Computed values

amorphous H48Si30C17N5 at 2.214 g/cm³ | r²SCAN+rVV10 (remark: a learned potential made the glass; this method failed its lab check; its conductivities tend to be low) | harmonic Allen-Feldman heat conductivity at room temperature 0.841 W/mK | thermal diffusivity (300 K) 0.411 mm²/s